Simulation summary

At the r²SCAN level, a (11-20) slab of hexagonal GaPdSc (P-6m2) (10.9 Å thick layer) shows a work function Φ of 4.36 eV.